When Si–N bond cleavage in the silicon nitride cluster model Si(OH)F2-NHSiH3 by HF with H3PO4 in aqueous solution (3 further explicit waters, etchant at 1 mol/L, its parts already together, an alternative to the lowest path found, associative path) is calculated with ωB97M-V/C-PCM//B3LYP-D4 (remark: this method missed its lab check; rough, as a constrained structure stands in for a saddle; ωB97M-V's Si-N barriers are far below those from measured etch rates), the largest free energy barrier at 25 °C measured from the reactants or any preceding minimum is 53.3 kJ/mol. We ran HSE06-D3(BJ)//r²SCAN+rVV10 on the etch step (*Si)2GeCl2 → the surface without it + GeCl2(g) (GeCl2 leaving; once the site has reacted with 1 HCl) on Si0.5Ge0.5(100)-(2×1), with one Cl on each dimer atom (at the Ge that starts bonded to Cl at 2.17, Cl at 2.19, Si at 2.41 and Si at 2.43 Å, whose 2.43 Å bond breaks, whose 2.41 Å bond breaks, 1.22 nm² cell) (remark: r2SCAN+rVV10 missed its lab check on desorption; includes the strain of a crowded layer; one random arrangement of the alloy) and found that its ΔE_rxn (to separated products) is 2.41 eV and its desorption energy E_des of the volatile product is 0.74 eV. When the cyclo[CH2CH2CH2CH2CH](a) → cyclo[CH2CH2CH2CHCH](a) + H(a) step on a Mo5Si3(110) slab with Si termination is calculated with optB88-vdW//rev-vdW-DF2 (remark: the same calculation in rev-vdW-DF2 missed its lab check), the transition-state energy relative to the adsorbed reactant is 1.04 eV. When interstitial C in monoclinic ZrO2 (P21/c) (net spin 0 μB at charge +4 and 1 μB at charge +3, in a metastable form at charge +4) is calculated with r2SCAN meta-GGA (remark: one charge is never the lowest (negative U); such energies were too low in their lab check), the Eem^vert (e⁻ capture, initial q = +4) is 0.51 eV. When SiMe3(NHSiMe3) adsorbed on chlorinated monoclinic HfO2(-111), with 2.3 terminal Cl and 6.9 bridging Cl per nm² (coverage 0.76 per nm², intact) is calculated with ωB97M-V//r²SCAN+rVV10 (remark: not checked against measurements), the ΔE_ads (negative means binding) is -0.68 eV. We ran harmonic transition-state theory on optB88-vdW//rev-vdW-DF2 on the loss of one O atom from adsorbed HCOOH to the Ir(111) surface, leaving CHOH* and O*, at a CO precoverage of 3.9 per nm² (1.03 nm² cell) (remark: the same calculation in rev-vdW-DF2 missed its lab check on clean surfaces' barriers) and found that its log10(k1/s⁻¹), forward step, T = 200 °C is 0.9, its log10(k1/s⁻¹), forward step, T = 300 °C is 2.9, its log10(k1/s⁻¹), forward step, T = 400 °C is 4.3, its log10 of the reverse reaction rate per site in s⁻¹ at unit coverages and 300 °C is 5.8 and its log10 of the unblocked reaction probability per gas-surface encounter at 300 °C (no blocking by the layer) is -8.2. When the etch step Cl(g) → Cl (on the site's own Si), with the surface's Si-Si and Si-Si (the named bond) parted, and Si-Cl formed (the first reaction of Cl• near the Si-Si back bond of (*Si)2SiCl2; once the site has reacted with 1 Cl2) on Si(111) covered by 1 ML Cl (one per top Si atom) (1.15 nm² cell) is calculated with RPBE//r²SCAN+rVV10 (remark: r2SCAN+rVV10 missed its lab check on barriers; an adsorbed atom starts beneath the surface; another bond may react more easily; includes the strain of a crowded layer; semilocal DFT tends to lower or remove radicals' barriers), the forward activation barrier starting from the adsorbed reactant is 0.55 eV. We ran HSE06 on r²SCAN geometries on a Ga atom (neighbours O at 1.80, 1.83, 1.84 and 2.00 Å; nearest metal Ga at 2.77 Å; 2.45 Å from the defect) at an O vacancy (charge +2; the missing O was bonded to 1 In and 2 Ga; nearest metals In at 2.2 Å, Ga at 2.4 Å, Ga at 2.8 Å, In at 2.9 Å and In at 3.4 Å) in amorphous In-Ga mixed oxide with a molar In-to-Ga ratio of 1:1 (remark: such values missed their lab check; a learned potential made the glass; includes a lasting rearrangement of the glass) and found that its gallium-71 quadrupolar coupling C_Q is 36.6 MHz and its EFG tensor asymmetry is 0.19. When Bi substituting for Mo at a ⟨100⟩ edge dislocation in Mo (molybdenum) (Im-3m) (Burgers vector ⟨100⟩, line along ⟨011⟩, glide plane (011), one defect per 8.9 Å of line) is calculated with DFT (PBEsol), the distance between Bi and its closest neighboring atom at the core is 2.69 Å, the Löwdin atomic charge of Bi at the dislocation core is -0.12 e, the distance of the lowest-energy site from the dislocation core centre is 1.4 Å and the percentage excess in Voronoi volume at its preferred site in the pristine core is 23.7 %. We ran r2SCAN meta-GGA on GaAlAs2 (P-4m2) with Mg on 12.5% of the Al sites (1.4×10²¹ cm⁻³) (ordered alloy, periodic array of neutral dopants, at the undoped r2SCAN lattice, no spin-orbit coupling) (remark: not checked against measurements) and found that its folding-corrected band slope dE/dk at the Fermi surface relative to the undoped band's is 0.93, its unfolded spectral weight at the Fermi wave vector kF is 81 %, its contribution of magnesium orbitals to the band on the Fermi surface (FS) is 1.4 % and its replaced-atom character of the undoped band at the Fermi surface is 1.1 %. When the gas-phase protolysis MoCp2Cl2 + HI → MoCpCl2I + CpH is calculated with ωB97X-D3(BJ), the entropy change at 298 K and 1 bar from the separated reactants to the singlet activated complex of step 1 of 2 is -167.7 J/(mol K) and the zero-point correction to the barrier measured from the separated reactants for step 1 of 2 on the singlet pathway is 2.0 kJ/mol. We ran r2SCAN meta-GGA on a Ga atom (bonded to 4 O; 3.37 Å from the defect) at interstitial H (charge -1; as H on metal; nearest metals In at 1.9 Å, In at 1.9 Å, Zn at 2.3 Å, In at 2.7 Å and Ga at 3.3 Å) in amorphous In-Ga-Zn-O (In:Ga:Zn = 3:2:1) (remark: such values missed their lab check; a learned potential made the glass; usually not the lowest form at this charge) and found that its gallium-71 quadrupolar coupling C_Q is 19.9 MHz and its EFG tensor asymmetry is 0.49. When an O atom (bonded to 3 Ga at 1.88 to 2.01 Å) in amorphous In-Ga mixed oxide with a molar In-to-Ga ratio of 1:5 (defect-free, quenched sample 3) is calculated with r2SCAN meta-GGA (remark: such values missed their lab check; a learned potential made the glass), the ¹⁷O quadrupole coupling constant (C_Q) is 3.92 MHz and the EFG tensor asymmetry is 0.18. When tetragonal (P42/nmc) HfO2:Ba with Ba at a cation-site fraction of 6.25% and compensating V_O at an O-site fraction of 3.12% (clamped to the polar phase's (111) plane at 0% biaxial strain, in its own lowest orientation, one quasi-random Hf30Ba2O62 cell) is calculated with DFT-LDA (remark: the same calculation in r2SCAN+rVV10 missed its lab check; the tetragonal cell is distorted, and is tetragonal only on average), the energy referenced to the polar Pca21 film is -1.4 meV per formula unit. When Cr diffusion via vacancies in ScAl intermetallic (Pm-3m) (on Sc's site, paired with a vacancy of Sc, rich limits set by the pure elements or spontaneous vacancies, ignoring other compounds) is calculated with PBEsol on r²SCAN geometries (remark: the same calculation in r2SCAN missed its lab check; the whole cell distorts, so it may depend on the cell's size; an upper bound; diffusion in real samples may be far faster), the diffusion activation energy at the equilibrium vacancy concentration under Sc-rich conditions is 2.82 eV and the diffusion activation energy at the equilibrium vacancy concentration under Al-rich conditions is 1.89 eV. When substitutional Mg on the Al site adjacent to the N vacancy in w-aluminium nitride (charge -1, spin 1/2, about Cs symmetry, nucleus: Mg with 3 N at 2.03 to 2.07 Å, part of the defect, 3.0 Å from the atom with the most spin) is calculated with r²SCAN on HSE06 geometries, the magnesium-25 quadrupole coupling constant eQV_zz/h is 9.97 MHz and the ∫(ρ↑ − ρ↓) dV over the atom's Voronoi cell is 0.056 electrons. We ran r²SCAN+rVV10 on a surface Pt atom (bonded to 9 Pt, and to Cl and Mo of the adsorbate; 0.1 Å above the adsorbate-free surface's top heavy atom) beside intact adsorbed MoO2Cl2 on uncovered (111) face of platinum (coverage 0.94 per nm²) (remark: partly dissociated, with a bond stretched by over 18%) and found that its smallest bond length d(Pt–Pt) is 2.74 Å, its largest bonded Pt–Pt distance is 2.93 Å, its length of the Pt-Cl bond to the adsorbed species is 2.53 Å and its length of the Pt-Mo bond to the adsorbed species is 3.00 Å. When a normal Si-Si bond with added fluorine near the Si(001)/SiO2 interface in model 2 (1.9 Å into the Si from interface 1) is calculated with HSE06 hybrid DFT (remark: one site in one model), the total spin magnetisation in charge state 0 is 1 Bohr magnetons, the d(F–Si), shortest bond of the F atom, q = 0 is 1.607 Å, the IAO-based partial atomic charge on F at total charge 0 is -0.55 e and the Hirshfeld spin moment of the Si atom carrying the most spin, charge state 0 is 0.54 Bohr magnetons. When an In atom (bonded to 5 O; 3.57 Å from the defect) at an O vacancy holding one H (charge +1; as H on metal; the missing O was bonded to 4 In; nearest metals In at 2.0 Å, In at 2.0 Å, In at 2.3 Å, In at 3.6 Å and In at 3.6 Å) in amorphous In-Ga-Zn-O (In:Ga:Zn = 5:1:3) is calculated with HSE06 on r²SCAN geometries (remark: such values missed their lab check, which had only other elements; a learned potential made the glass), the C_Q(¹¹⁵In) is -356 MHz. When the gas-phase dissociative ionization e⁻ + Y(NEtMe)2(OH) → Y(NEtMe)(OH) + NEtMe⁺ (rearranged) + 2 e⁻ is calculated with ωB97M-V//ωB97X-D3(BJ) (remark: not checked against measurements), the thermochemical threshold Eth(0 K) is 8.72 eV. We ran r2SCAN meta-GGA on PtAl2 (platinum dialuminide) (Fm-3m) (fluorite-type structure, under a constant hydrostatic tension of 2 GPa, in shear on (001) along [110], other stresses relaxed, stress and strain counted from the hydrostatic state) and found that its min. phonon freq. (10.5% shear strain, small-supercell q-points, excl. Γ acoustic modes, imaginary if < 0) is 0.45 THz. When the reaction Zn-O + CH3OH → Zn-OCH3 + H-O of one molecule with one Zn-O bond in amorphous-phase InGaZnO4 (at one 2.05 Å bond picked for a low transition state, with the attacked Zn bonded to 4 O, and the leaving O to 2 Ga and 2 Zn at angles of 99°, 113° and 126° to the bond, in the product) is calculated with r²SCAN+rVV10 (remark: a learned potential made the glass; other bonds change too; the molecule falls apart with no barrier), the internuclear distance r between the attacked zinc and the leaving oxygen is 3.06 Å, the distance between the attacked Zn and the O of the molecule is 1.88 Å, the internuclear distance r from the transferred H to the O of the attacking molecule is 1.54 Å and the d(O_leaving–H_transferred) is 1.01 Å. When the gas-phase ligand exchange WH(O)Cl3 + AlH3 → WH2(O)Cl2 + AlH2Cl is calculated with ωB97X-D3(BJ), the ΔS of reaction at 1 bar and 298 K is 17.7 J/(mol K) and the zero-point energy correction to the reaction enthalpy is 6.5 kJ/mol. We ran harmonic transition-state theory on rev-vdW-DF2 on the dissociation of adsorbed SiCl4 into adsorbed SiCl3 and Cl on the Si-terminated C54-TiSi2(111) surface precovered with 3.7 CH3CH(CH3)O/nm² (1.36 nm² cell) (remark: this method missed its lab check on clean surfaces' barriers; the surface itself rearranges; the barrier may be too low, as DFT didn't follow the whole path; may be too fast, as any rise to the separated fragments isn't counted) and found that its log10(k1/s⁻¹), forward step, T = 200 °C is 4.4, its log10(k1/s⁻¹), forward step, T = 300 °C is 6.0, its log10(k1/s⁻¹), forward step, T = 400 °C is 7.1 and its log10 of the unblocked reaction probability per gas-surface encounter at 300 °C (no blocking by the layer) is -5.7.